formula & case & functional & quadrupole coupling eQVzz/h of ²⁷Al [MHz] & net spin on the atom (in its Voronoi cell) [electrons] \\
\hline
2H-aluminium nitride & Zn substituting for Al next to Ge substituting for Al, charge +1, spin 1/2, about C1 symmetry, nucleus: Al with 4 N at 1.86 to 1.90 Å, 1.9 Å from the atom with the most spin & PBEsol on HSE06 geometries & -3.59 & 0.002 \\